{"compound": "CaZn3Te4", "space_group": "Amm2", "method": "WC", "computed min. direct gap [eV]": 1.000}
{"compound": "HfNb3O8", "space_group": "Immm", "system": "-2.4% biaxial strain in the (001) plane", "method": "MACE-MPA-0 (machine-learned potential)", "strain energy per atom [meV/atom]": 22.70, "mean in-plane stress (negative in compression) [GPa]": -13.20}
{"compound": "ordered Cd0.5Zn0.5Se0.5Te0.5", "space_group": "R3m", "system": "(10-10) in-plane biaxial strain of -1.2%", "method": "PET-OMat-S (machine-learned potential)", "strain energy per atom [meV/atom]": 2.016, "mean in-plane stress (negative in compression) [GPa]": -0.922}
{"compound": "ScPb2BiO6", "space_group": "P4/mmm", "method": "PBE0", "computed min. direct gap [eV]": 1.677}
{"compound": "Co4Pd", "space_group": "Cmcm", "method": "PBE", "net spin moment [μ_B/atom]": 1.46}
{"compound": "RuRhCo2", "space_group": "P3m1", "system": "(0001) in-plane biaxial strain of +1.5%", "method": "PW91", "net spin moment [μ_B/atom]": 0.75}
{"compound": "CoPdNiSi6", "space_group": "Imm2", "method": "PBEsol", "DOS near EF (about ±0.2 eV) [states/eV per atom]": 0.171}
{"compound": "MgCaZnO3", "space_group": "P3m1", "method": "PBEsol", "stiffness matrix element C33 [GPa]": 203.1, "stiffness matrix element C44 [GPa]": 7.34}
{"compound": "BiTaS2Se2", "space_group": "P3m1", "system": "at 1.5 GPa", "method": "PBE+D3(BJ)", "unit cell dimension a [Å]": 3.464, "lattice parameter c [Å]": 12.45, "D_calc [g/cm^3]": 7.854, "average nearest-neighbor distance [Å]": 2.652, "minimum first-shell distance around Se [Å]": 2.620, "distance from Se to its farthest first-shell neighbor [Å]": 2.965}
{"compound": "YHg", "space_group": "R-3m", "method": "PET-OMat-S (machine-learned potential)", "bulk elastic modulus [GPa]": 54}
{"compound": "AgMgAuSn", "space_group": "F-43m", "system": "using the LiMgAuSn cell parameters", "method": "PBEsol", "average nearest-neighbor distance [Å]": 2.857, "average distance from the Ag site to its 8 nearest neighbors [Å]": 2.857}
{"compound": "indium monotelluride", "system": "2D form", "method": "HSE06@PBE", "conduction band minimum below the vacuum level [eV]": 3.84}
{"compound": "W2MoSi6", "space_group": "C2/m", "system": "(010) in-plane biaxial strain of -0.5%", "method": "MACE-MPA-0 (machine-learned potential)", "min. optical phonon freq. at Γ (imag. as negative) [cm-1]": 119.0}
{"compound": "NbOS", "space_group": "Pmn21", "method": "PBE", "DOS near EF (about ±0.2 eV) [states/eV per atom]": 0.494}
{"compound": "Sr3AsSb", "space_group": "Pm-3m", "system": "at 0.5 GPa", "method": "revTPSS", "mh* (harmonic average over directions) [m₀]": 0.103}
{"compound": "Hf2RuNb2N5", "space_group": "R3m", "method": "PET-OMat-S (machine-learned potential)", "bulk elastic modulus [GPa]": 258}